First-principles data

crystal & system & functional & remark & result \\
\hline
bare Ru(0001) & reaction Ru(chd)(CO)3 → C9H7O3Ru* + H* (by C-H scission; Ru(chd)(CO)3 = tricarbonyl(1,3-cyclohexadiene)ruthenium) at a full inhibitor layer of 3-hexyne (bound by hexyne → C6H9* + ½ H2; 3.2 per nm²), 1.57 nm² cell & r2SCAN+rVV10 & not checked against measurements; a product has no bond to the surface, and might desorb; the inhibitors move aside, over an unknown barrier & reaction energy from the separated reactants to the adsorbed products 0.43 eV \\
a-InGaZnO₄ at a low density of 4.75 g/cm³ & In atom (with a share of the trapped electrons; neighbours O at 2.07, 2.15, 2.19 and 2.30 Å; nearest metal In at 2.96 Å; 1.95 Å from the defect) at an O vacancy (charge 0; the missing O was bonded to 3 In; nearest metals In at 1.9 Å, In at 2.0 Å, In at 3.0 Å, Zn at 3.3 Å and In at 3.6 Å) & r²SCAN & such values missed their lab check, which had only other elements; a learned potential made the glass & indium-115 quadrupolar coupling C_Q 207 MHz; quadrupolar asymmetry parameter ηQ 0.08 \\